DFT results

At the RPBE level, AlN (P6_3mc) (wurtzite structure, in compression along [0001], other stresses relaxed) shows a true compressive stress (at 10% compressive strain) of 17.2 GPa and a true compressive stress (at 12% compressive strain) of 13.7 GPa.